Simulation summary

r2SCAN+rVV10 predicts that a substrate-free film of 10 cation planes cut parallel to (110) from a halite-type MgO crystal (Fm-3m) (2 by 2 cell, each surface having taken up 3 H₂O for every 50 Å²) (remark: not checked against measurements) has a tensile surface stress along the 5.92 Å in-plane lattice vector (compression negative) of -2.80 N/m, a surface stress component perpendicular to the 5.92 Å axis (positive in tension) of -0.95 N/m and a shear surface stress along the 5.92 Å cell edge (absolute value) of 0.04 N/m.